{"formula": "NiSrGe2", "sg": "Cmcm, orthorhombic", "case": "(010) in-plane biaxial strain of -1.2%", "xc": "PET-OMat-S (machine-learned potential)", "volume [Å³/atom]": 20}
{"formula": "Co5Mo", "sg": "Cmmm, orthorhombic", "xc": "DFT-PBEsol", "bulk modulus B [GPa]": 244}
{"formula": "lead manganese tungstate (Pb2MnWO6)", "sg": "C2/m, monoclinic", "case": "magnetic configuration: parallel", "xc": "BEEF-vdW", "net spin moment [μB per atom]": 0.5}
{"formula": "Co4FeMn3", "sg": "I4/mmm, tetragonal", "xc": "MEAM (force field)", "Debye temperature ΘD from the average sound velocity [K]": 403.3}
{"formula": "Al2Cd2Se3Te2", "sg": "P-3m1, trigonal", "case": "(0001) biaxial strain, ε∥ = +3%, ε⊥ = 0", "xc": "PET-MAD-S 1.6+D3(BJ) (machine-learned potential)", "E_strain [meV per atom]": 15.64, "mean in-plane normal stress in the tension-positive convention [GPa]": 2.921}
{"formula": "NbHfSr2O6", "sg": "P4/mmm, tetragonal", "xc": "MN15-L", "DOS within ~0.2 eV of EF [states/eV per atom]": 0.251}
{"formula": "Cd6S2SeTe3", "sg": "P3m1, trigonal", "case": "(10-10) in-plane biaxial strain of -1.6%", "xc": "PET-MAD-S 1.6+D3(BJ) (machine-learned potential)", "volume [Å³/atom]": 30}
{"formula": "AgLiSr2P2", "sg": "Pmm2, orthorhombic", "xc": "DFT (r2SCAN)", "volume [Å³/atom]": 23}